DFT results

interstitially incorporated O close to where the SiO2 film meets the 4H-SiC(11-20) substrate, 0.8 Å into the amorphous SiO2 from interface 1, bonded to 2 Si at charge +1, bonded to 2 Si at charge -2 by HISS (remark: one site in one model; its rebonding leaves an atom further out short of a bond; the defect moves or rebonds away from this site; its depth differs with its charge; the same calculation in HSE06 missed its lab check) → Fermi level above the 4H-SiC VBM at which charge states 0 and -1 have equal formation energy 0.84 eV